amorphous In-Ga-Zn oxide (In:Ga:Zn = 5:1:6), nearest metal to an H on metal at an O vacancy holding one H (charge +1) by r2SCAN (remark: such values missed their lab check; a learned potential made the glass; some sites include a lasting rearrangement of the glass) => size of the quadrupole coupling C_Q of ⁶⁷Zn (mean over 8 sites where that is Zn) 16.8 MHz, size of the quadrupole coupling C_Q of ⁶⁷Zn (lowest of 8 sites where that is Zn) 10.3 MHz, size of the quadrupole coupling C_Q of ⁶⁷Zn (highest of 8 sites where that is Zn) 25.6 MHz, scatter (1σ) of the size of the quadrupole coupling C_Q of ⁶⁷Zn (over 8 sites where that is Zn) 5.0 MHz
amorphous In-Ga-Zn oxide (In:Ga:Zn = 2:1:3), metal with a share of the trapped electrons at an O vacancy (charge 0) by LAK on r²SCAN geometries (remark: such values missed their lab check; a learned potential made the glass; some sites may ionize in a larger cell; some sites include a lasting rearrangement of the glass) => size of the quadrupole coupling C_Q of ⁶⁷Zn (mean over 7 sites where that is Zn) 24.5 MHz, size of the quadrupole coupling C_Q of ⁶⁷Zn (lowest of 7 sites where that is Zn) 9.0 MHz, size of the quadrupole coupling C_Q of ⁶⁷Zn (highest of 7 sites where that is Zn) 45.3 MHz, scatter (1σ) of the size of the quadrupole coupling C_Q of ⁶⁷Zn (over 7 sites where that is Zn) 12.7 MHz
a-In–Ga–Zn–O with cation ratio In:Ga:Zn = 1:1:4, metal with a share of the trapped electrons at an O vacancy (charge 0) by r2SCAN (remark: such values missed their lab check; a learned potential made the glass) => size of the quadrupole coupling C_Q of ⁶⁷Zn (mean over 22 sites where that is Zn) 19.2 MHz, size of the quadrupole coupling C_Q of ⁶⁷Zn (lowest of 22 sites where that is Zn) 5.5 MHz, size of the quadrupole coupling C_Q of ⁶⁷Zn (highest of 22 sites where that is Zn) 39.0 MHz, scatter (1σ) of the size of the quadrupole coupling C_Q of ⁶⁷Zn (over 22 sites where that is Zn) 9.0 MHz
a-In–Ga–Zn–O with cation ratio In:Ga:Zn = 1:4:1, metal atom (of those within 4 Å) whose 1s level changes most at an O vacancy (charge +2) by LAK on r²SCAN geometries (remark: such values missed their lab check; a learned potential made the glass; most sites include a lasting rearrangement of the glass) => size of the quadrupole coupling C_Q of ⁶⁷Zn (mean over 8 sites where that is Zn) 35.0 MHz, size of the quadrupole coupling C_Q of ⁶⁷Zn (lowest of 8 sites where that is Zn) 11.2 MHz, size of the quadrupole coupling C_Q of ⁶⁷Zn (highest of 8 sites where that is Zn) 51.5 MHz, scatter (1σ) of the size of the quadrupole coupling C_Q of ⁶⁷Zn (over 8 sites where that is Zn) 14.6 MHz, size of the quadrupole coupling C_Q of ⁷¹Ga (mean over 21 sites where that is Ga) 24.8 MHz, size of the quadrupole coupling C_Q of ⁷¹Ga (lowest of 21 sites where that is Ga) 5.3 MHz
amorphous Ga-Zn oxide (Ga:Zn = 1:2), nearest metal to an H on metal at an O vacancy holding one H (charge +1) by LAK on r²SCAN geometries (remark: such values missed their lab check; a learned potential made the glass; some sites include a lasting rearrangement of the glass) => size of the quadrupole coupling C_Q of ⁶⁷Zn (mean over 5 sites where that is Zn) 17.8 MHz, size of the quadrupole coupling C_Q of ⁶⁷Zn (lowest of 5 sites where that is Zn) 13.3 MHz, size of the quadrupole coupling C_Q of ⁶⁷Zn (highest of 5 sites where that is Zn) 20.5 MHz, scatter (1σ) of the size of the quadrupole coupling C_Q of ⁶⁷Zn (over 5 sites where that is Zn) 3.1 MHz, size of the quadrupole coupling C_Q of ⁷¹Ga (mean over 16 sites where that is Ga) 17.1 MHz, size of the quadrupole coupling C_Q of ⁷¹Ga (lowest of 16 sites where that is Ga) 8.5 MHz
a-In–Ga–Zn–O with cation ratio In:Ga:Zn = 1:1:2, nearest metal to an H on metal at an O vacancy holding one H (charge -1; with two electrons trapped on metals) by LAK on r²SCAN geometries (remark: such values missed their lab check; a learned potential made the glass; some sites may ionize in a larger cell; some sites include a lasting rearrangement of the glass; most sites are probably less stable than at charge +1) => size of the quadrupole coupling C_Q of ⁶⁷Zn (mean over 18 sites where that is Zn) 20.9 MHz, size of the quadrupole coupling C_Q of ⁶⁷Zn (lowest of 18 sites where that is Zn) 11.0 MHz, size of the quadrupole coupling C_Q of ⁶⁷Zn (highest of 18 sites where that is Zn) 37.9 MHz, scatter (1σ) of the size of the quadrupole coupling C_Q of ⁶⁷Zn (over 18 sites where that is Zn) 5.7 MHz
a-Ga-Zn-O (cation ratio Ga:Zn = 1:1), nearest metal to an H on metal at an O vacancy holding two H (charge 0) by HSE06 on r²SCAN geometries (remark: such values missed their lab check; a learned potential made the glass; some sites include a lasting rearrangement of the glass) => size of the quadrupole coupling C_Q of ⁶⁷Zn (mean over 7 sites where that is Zn) 20.1 MHz, size of the quadrupole coupling C_Q of ⁶⁷Zn (lowest of 7 sites where that is Zn) 11.5 MHz, size of the quadrupole coupling C_Q of ⁶⁷Zn (highest of 7 sites where that is Zn) 31.5 MHz, scatter (1σ) of the size of the quadrupole coupling C_Q of ⁶⁷Zn (over 7 sites where that is Zn) 6.2 MHz, size of the quadrupole coupling C_Q of ⁷¹Ga (mean over 9 sites where that is Ga) 20.5 MHz, size of the quadrupole coupling C_Q of ⁷¹Ga (lowest of 9 sites where that is Ga) 9.2 MHz
a-In–Ga–Zn–O with cation ratio In:Ga:Zn = 1:3:6, metal with a share of the trapped electrons at an O vacancy (charge 0) by r2SCAN (remark: such values missed their lab check; a learned potential made the glass; some sites may ionize in a larger cell; some sites include a lasting rearrangement of the glass) => size of the quadrupole coupling C_Q of ⁶⁷Zn (mean over 24 sites where that is Zn) 21.1 MHz, size of the quadrupole coupling C_Q of ⁶⁷Zn (lowest of 24 sites where that is Zn) 8.9 MHz, size of the quadrupole coupling C_Q of ⁶⁷Zn (highest of 24 sites where that is Zn) 50.0 MHz, scatter (1σ) of the size of the quadrupole coupling C_Q of ⁶⁷Zn (over 24 sites where that is Zn) 10.1 MHz, size of the quadrupole coupling C_Q of ⁷¹Ga (mean over 31 sites where that is Ga) 20.2 MHz, size of the quadrupole coupling C_Q of ⁷¹Ga (lowest of 31 sites where that is Ga) 5.6 MHz
a-In–Ga–Zn–O with cation ratio In:Ga:Zn = 1:3:2, metal atom (of those within 4 Å) whose 1s level changes most at interstitial H (charge +1) by r2SCAN (remark: such values missed their lab check; a learned potential made the glass; some sites include a lasting rearrangement of the glass) => size of the quadrupole coupling C_Q of ⁶⁷Zn (mean over 15 sites where that is Zn) 28.0 MHz, size of the quadrupole coupling C_Q of ⁶⁷Zn (lowest of 15 sites where that is Zn) 16.1 MHz, size of the quadrupole coupling C_Q of ⁶⁷Zn (highest of 15 sites where that is Zn) 51.7 MHz, scatter (1σ) of the size of the quadrupole coupling C_Q of ⁶⁷Zn (over 15 sites where that is Zn) 11.0 MHz, size of the quadrupole coupling C_Q of ⁷¹Ga (mean over 15 sites where that is Ga) 17.4 MHz, size of the quadrupole coupling C_Q of ⁷¹Ga (lowest of 15 sites where that is Ga) 5.6 MHz
a-In–Ga–Zn–O with cation ratio In:Ga:Zn = 3:2:1, nearest metal to an H on metal at interstitial H (charge -1) by HSE06 on r²SCAN geometries (remark: such values missed their lab check; a learned potential made the glass; some sites include a lasting rearrangement of the glass; most sites probably have a lower form) => size of the quadrupole coupling C_Q of ⁶⁷Zn (mean over 7 sites where that is Zn) 15.8 MHz, size of the quadrupole coupling C_Q of ⁶⁷Zn (lowest of 7 sites where that is Zn) 6.3 MHz, size of the quadrupole coupling C_Q of ⁶⁷Zn (highest of 7 sites where that is Zn) 26.3 MHz, scatter (1σ) of the size of the quadrupole coupling C_Q of ⁶⁷Zn (over 7 sites where that is Zn) 8.0 MHz, size of the quadrupole coupling C_Q of ⁷¹Ga (mean over 9 sites where that is Ga) 21.7 MHz, size of the quadrupole coupling C_Q of ⁷¹Ga (lowest of 9 sites where that is Ga) 12.1 MHz